Formula & System & Theory & Remark & Result \\
\hline
c-BN & titanium atom occupying a boron lattice site (Ti$_{B}$), charge 0, spin 1/2, about D2d symmetry, nucleus: B with 4 N at 1.56 to 1.57 Å, 3.61 Å from the atom with the most spin, mean of 4 alike & HSE06 & - & C$_{Q}$(¹¹B) -0.05 MHz; atomic spin population (Voronoi partitioning) 0.000 electrons \\
3C-SiC & iron atom occupying a carbon lattice site (Fe$_{C}$), q = +3, 2S = 3, relaxed to a structure like Fe_i + adjacent vacancy & PBEsol (partly with r²SCAN force constants) + T-matrix & not checked against measurements; the defect's scattering is probably a little low; a charged defect's resonance can depend on the cell's size; leaves out scattering by the defect's spin or reorientation; from a small supercell, whose images affect the defect strongly & lowest phonon scattering resonance frequency (sharp or broad) from phase-shift analysis 4.1 THz \\